Computed values

When Hf3TiAu6 in Amm2, no. 38 is calculated with DFT-r2SCAN, the mean atomic volume is 18.4 Å³/atom. When strontium iron niobate in C2/m, no. 12 is calculated with DFT-PBEsol (remark: not the ground state), the mean atomic volume is 12.3 Å³/atom. We ran DFT-r2SCAN on Au5Zn3 in P4/mmm and found that its mean atomic volume is 16.1 Å³/atom. We ran SevenNet-0 (machine-learned potential) on Ca4V3O10 in I4/mmm, no. 139 and found that its mean atomic volume is 11.9 Å³/atom.